When Li₂PdF₄ (P2₁/c) is calculated with r2SCAN shifted to the HSE06 gap, the n∞ is 1.63, the electronic dielectric constant is 2.65, the refractive index n (λ = 589 nm) is 1.65, the long-wavelength refractive-index anisotropy is 0.108, the Δn at 589 nm is 0.120 and the Abbe number is 35.
When GdTm(PO4)2 (I-4m2) is calculated with r2SCAN shifted to the HSE06 gap, the n∞ is 1.70, the electronic dielectric constant is 2.87, the refractive index n (λ = 589 nm) is 1.71, the long-wavelength refractive-index anisotropy is 0.065, the Δn at 589 nm is 0.066 and the Abbe number is 91.
We ran r2SCAN shifted to the HSE06 gap on Sr₃HgPtO₆ (R-3c) and found that its n∞ is 2.19, its electronic dielectric constant is 4.78, its refractive index n (λ = 589 nm) is 2.27, its long-wavelength refractive-index anisotropy is 0.204, its Δn at 589 nm is 0.255 and its threshold energy for direct absorption of 1 per micrometer is 3.41 eV.
We ran r2SCAN+U shifted to the HSE06 gap on CsCoScF6 (C2/m) and found that its n∞ is 1.49, its electronic dielectric constant is 2.21, its refractive index n (λ = 589 nm) is 1.50, its long-wavelength refractive-index anisotropy is 0.025, its Δn at 589 nm is 0.027 and its Abbe number is 72.